Simulation summary

Q: What does PBEsol give for ReU$_3$O$_{12}$ [Im$\bar{3}$m] (remark: doubtful)?
A: The minimum first-shell coordination distance d$_{min}$ of Re is 1.895 angstrom and the d$_{max}$ from Re to its first coordination shell is 1.895 angstrom.